DFT results

Within r²SCAN on HSE06 geometries, an iron interstitial defect adjacent to a substitutional aluminum dopant in silicon (Si) (charge 0, spin 3/2, about Cs symmetry, nucleus: Si with 3 Si at 2.34 to 2.35 Å, 1 Al at 2.47 Å and 1 Fe at 2.76 Å, 2.76 Å from the atom with the most spin, mean of 2 alike) (remark: the isotropic part lacks core polarization) is found to have an isotropic HFCC of ²⁹Si of -11.1 MHz and an anisotropic part b of the silicon-29 hyperfine interaction (where A∥ = a + 2b) of -0.75 MHz.
amorphous Si3N4 with one added Bi atom (q = 0, average of the lowest-energy sites of the cells) was studied in r2SCAN meta-GGA (remark: a learned potential made the glass; the guest binds to a flaw of the glass in some cells; charge or spin leaves the guest in some cells), where its Bader charge on the Bi atom equals 0.88 e and its total magnetization equals 1 μB.
the reaction Mo((CH3)3CN)(NH)* → Mo(NH)* + (CH3)3CN* on Mo/N-terminated β-Mo2N(001) was studied in optB88-vdW//rev-vdW-DF2 (remark: the same calculation in rev-vdW-DF2 missed its lab check; the program warned about an electronic state; only an estimate, as no saddle converged), where its activation barrier relative to the adsorbed reactant equals 1.40 eV.
a polar Pca2_1 Hf0.5Zr0.5O2(001) slab between the (110) faces of two molybdenum electrodes shorted together (8 cation planes thick, ordered alloy, bcc Mo strained to fit the film, abrupt single-domain model, polarization counted from cubic fluorite, with 1/2 F added for each outermost cation at its top interface, at the top electrode) was studied in TASK on r²SCAN+rVV10 geometries (remark: the same calculation in r2SCAN+rVV10 missed its lab check; includes any change in the interface's bonding), where its electron barrier change ΔΦn upon polarization switching (away from the electrode minus toward it) equals -0.39 eV.
H2O adsorbed on a full inhibitor layer of bis(dimethylamino)dimethylsilane (bound by SiMe2(NMe2)2 + H* → SiC4H12N* + C2H7N; 2.3 per nm²) on hydroxylated m-ZrO2(-111) with 4.5 bridging OH/nm² (10 Pa gas pressure, 1.33 nm² cell) was studied in transition-state theory on rev-vdW-DF2//r²SCAN+rVV10 (remark: r2SCAN+rVV10 missed its lab check on layers' densities and losses), where its log10(equilibrium coverage) of the molecularly adsorbed species at 250 °C, as a fraction of sites and with reactions neglected equals -4.3.
the reaction SiBrI2* → SiBrI* + I* on Si-terminated C49-TiSi2(021) (axes a < c < b) was studied in harmonic transition-state theory on rev-vdW-DF2 (remark: this method missed its lab check on barriers; the surface itself rearranges; an adsorbate has partly split; further bonds break past the saddle), where its log10(k1/s⁻¹), forward step, T = 200 °C equals 10.7, its log10(k1/s⁻¹), forward step, T = 300 °C equals 11.0 and its log10(k1/s⁻¹), forward step, T = 400 °C equals 11.2.
An In atom (bonded to 6 O; 3.54 Å from the defect) at an O vacancy holding one H (charge +1; as H on metal; the missing O was bonded to 1 In and 2 Ga; nearest metals Ga at 1.9 Å, Ga at 1.9 Å, In at 2.7 Å, Zn at 3.4 Å and In at 3.5 Å) in amorphous In-Ga-Zn oxide (In:Ga:Zn = 1:3:2) was studied in r2SCAN meta-GGA (remark: not checked against measurements; a learned potential made the glass; without the cell's charged background, about 0.2 eV higher per unit of positive charge; with the core hole its sign may differ), where its initial-state In 1s core-level binding energy shift relative to the In average in the defect-free film equals 0.02 eV and its change in the atom's initial-state In 1s binding energy on introducing the defect equals 0.08 eV.
SrNi3Ge2 (P63/mmc) ((0001) top surface, current in that plane and perpendicular to [11-20], single crystal with fully diffuse surfaces) was studied in r²SCAN + a Boltzmann size-effect model (remark: not checked against measurements; its bulk resistivity comes from a calculation that missed its lab check), where its resistivity of a 5 nm wide square wire at 295 K equals 18.8 μΩ cm, its resistivity of a 10 nm wide square wire at 295 K equals 13.7 μΩ cm and its resistivity of a 20 nm wide square wire at 295 K equals 11.1 μΩ cm.
SrPdTl2 (Cmcm) (r2SCAN structure, axes a < c < b) was studied in PBEsol + Boltzmann transport with a constant mean free path (remark: the same calculation in r2SCAN missed its lab check), where its Hall carrier concentration nH at 295 K (from the magnitude of the mean RH) equals 4.13 ×10²² cm⁻³ and its 295 K Hall mobility per nm of MFP equals 0.966 cm2/V·s.
Within PBEsol + defect scattering theory, a substitutional chlorine dopant in molybdenum (Mo) (Im-3m, cubic) is found to have a dilute-limit defect resistivity per at.% of 7.87 μΩ cm per at.%.
An O atom (bonded to 1 In and 2 Ga; 3.01 Å from the defect) at interstitial H (charge -1; as a hydroxyl; nearest metals Zn at 2.5 Å, Ga at 2.8 Å, In at 2.9 Å, Zn at 3.0 Å and Ga at 3.1 Å) in a-InGaZnO4 (cooling rate 270 K/ps) was studied in r2SCAN meta-GGA (remark: not checked against measurements; a learned potential made the glass; metals trap two of the electrons, and in HSE06 such forms are almost never as stable as charge +1; includes a lasting rearrangement of the glass; without the cell's charged background, about 0.2 eV higher per unit of positive charge; with the core hole its sign may differ), where its initial-state O 1s core-level binding energy shift relative to the O average in the defect-free film equals -0.22 eV and its change in the atom's initial-state O 1s binding energy on introducing the defect equals 0.15 eV.
Tricarbonyl(trimethylenemethane)ruthenium adsorbed on a full inhibitor layer of CF3COOH (bound by CF3COOH → C2O2F3* + ½ H2; 6.3 per nm²), less one molecule per cell, on Ru (0001), bare (lateral cell area: 1.57 nm²) was studied in r²SCAN+rVV10 (remark: not checked against measurements), where its molecular ΔE_ads (negative for binding) equals -0.35 eV.
Within transition-state theory on r²SCAN+rVV10, MoCl5 adsorbed on a full inhibitor layer of butylsilane (bound by SiH3(nBu) + H* → SiC4H11* + H2; 2.7 per nm²) on a-Al2O3 slab with 7.2 surface OH per nm² (lateral cell area: 1.11 nm²) (remark: not checked against measurements; one patch of a glass that a learned potential made; the slab has a lower form; with estimated vibrations) is found to have an Arrhenius Ea for molecular desorption at 400 °C of 0.95 eV, a base-10 logarithm of the Arrhenius A factor for non-dissociative desorption in s⁻¹ at 400 °C of 18.6, a log10(k_des/s⁻¹) for molecular desorption at 250 °C of 9.4, a log10(k_des/s⁻¹) for molecular desorption at 400 °C of 11.4 and a log10(k_des/s⁻¹) for molecular desorption at 550 °C of 12.7.
Within PBE0-D3(BJ), gaseous [Y(SiMe3)3]2 is found to have a dipole moment μ of 0.22 D, a HOMO level of -5.16 eV, a theoretical HOMO-LUMO separation of 3.36 eV, an E_ZPVE of 1749.0 kJ mol⁻¹, a S°(298 K) of 1189 J/(mol K) and a strongest IR band position (harmonic) of 845 cm-1.
antipolar orthorhombic (Pbca) ZrO2 with N on 3.12% of the anion sites and compensating vacancies on 1.56% of the O sites (stress-free, Zr32O61N2 cell) was studied in HSE06 on r²SCAN+rVV10 geometries (remark: not checked against measurements), where its energy referenced to the polar Pca21 structure equals -5.3 meV per formula unit.
The reaction Hf(NEtMe)4 → Hf(NEtMe)3* + NEtMe* (Hf(NEtMe)4 = tetrakis(ethylmethylamido)hafnium) at a full inhibitor layer of pyridine (bound by pyridine → C5H4N* + ½ H2; 4.7 per nm²), less one molecule per cell, on bare W(110) (1.48 nm² cell) was studied in rev-vdW-DF2//r²SCAN+rVV10 (remark: not checked against measurements; from a constrained structure, not a true saddle), where its ETS relative to the separated reactants equals 2.72 eV, its activation energy from the adsorbed state equals 3.65 eV and its shift of the transition-state energy by the inhibitor, inhibited less uninhibited surface, each at its best site equals 5.42 eV.
Within RPBE//rev-vdW-DF2, SiH3-covered Si-terminated tetragonal WSi2(112) (simulation cell of 1.24 nm² in the surface plane) (remark: not checked against measurements; at best metastable in rev-vdW-DF2) is found to have an average formation energy per adsorbed species at 0.8 per square nanometre, relative to SiH4 and H2 in the gas phase of -0.55 eV.
Within a collision-limit estimate on r²SCAN-D4//PBE0-D3(BJ), the gas-phase reaction GeMe(NH2)3 → GeMe(NH2)2 + NH2 (remark: not checked against measurements) is found to have an upper-bound log10 k(p→∞) at 200 °C, with k in s⁻¹ of -18.3, an upper-bound log10 k(p→∞) at 300 °C, with k in s⁻¹ of -11.8 and an upper-bound log10 k(p→∞) at 400 °C, with k in s⁻¹ of -7.2.
Tetraisopropoxohafnium adsorbed on a full inhibitor layer of butanethiol (bound by BuSH → C4H9S* + ½ H2; 6.1 per nm²), less one molecule per cell, on Cu (111), bare (10 Pa gas pressure, 1.48 nm² cell) was studied in transition-state theory on r²SCAN+rVV10 (remark: not checked against measurements; with estimated vibrations), where its log10(equilibrium coverage) of the molecularly adsorbed species at 250 °C, as a fraction of sites and with reactions neglected equals -8.2.
rutile TiO2 with 2 Sc_Ti and 1 V_O per 8-f.u. cell (lowest-energy configuration found, (110) film under +2% biaxial strain, space group Imm2, ideal rutile axes with a ≤ b) was studied in DFT-LDA (remark: not checked against measurements; functionals disagree on whether it's polar; for one orientation of the dopants; undoped rutile TiO2 comes out much too soft; includes local shifts around the defects), where its average polar displacement of Ti along a equals 0.034 angstrom, its mean Ti polar displacement along the b axis equals 0.034 angstrom, its average Ti polar off-centering along c equals 0.000 angstrom and its P_ion (formal charges) equals 3.9 μC/cm².
A hydrogen interstitial defect adjacent to a hafnium monovacancy in baddeleyite-type hafnia (energetically preferred configuration in each charge state) was studied in HSE06 hybrid DFT (remark: not checked against measurements), where its (3-/-) level relative to the valence band maximum equals 1.79 eV, its pressure dependence of the (-1/-3) level above EV, d(ET − EV)/dP equals 17 meV/GPa and its rate of change with pressure of EC − ET for the (-1/-3) level equals -17 meV/GPa.
Within r²SCAN-D4//ωB97X-D3(BJ), the product complex (PC) for the silylation InCl3(g) + Si2H6(g) → In(SiH3)Cl2(g) + SiH3Cl(g) (in the singlet electronic state) (remark: not checked against measurements) is found to have a ΔH(298 K) relative to separated reactants of -66.5 kJ mol⁻¹.
Within RPBE//r²SCAN+rVV10, the ligand transfer O* + Htfac → O-H* + tfac* (tfac = trifluoroacetylacetonate), which hands tfac to a top Mo atom (originally bonded to 6 O) on bare α-MoO3(010) (1.29 nm² cell) (remark: not checked against measurements; the slab may be too thin) is found to have a pre-reaction adsorption energy, negative for a bound state of 0.22 eV and a reaction energy from the separated reactants to the product of 1.90 eV.
Ge2LaPd2 (I4/mmm, tetragonal) (r2SCAN-relaxed structure) was studied in r²SCAN + Boltzmann transport with a constant mean free path (remark: this method missed its lab check), where its normal Hall coefficient at 295 K (low field along a, negative for n-type conduction) equals 1.81 ×10⁻¹⁰ m³/C, its low-field ordinary Hall coefficient RH at 295 K for B ∥ c equals -1.37 ×10⁻¹⁰ m³/C and its ordinary Hall coefficient R0 in the weak-field limit at 295 K, averaged over directions (negative for electron-like carriers) equals 0.747 ×10⁻¹⁰ m³/C.